crystal  space group  system  method  density of states within about 0.4 eV of the Fermi level [states/eV per atom]
Ti  #12  substitutional hafnium atom (Hf_Ti) (site 1 of 2), sublattice concentration 1/36  DFT (PBEsol)  1.427
Ag3Cu5  P4mm  -  MS1  0.288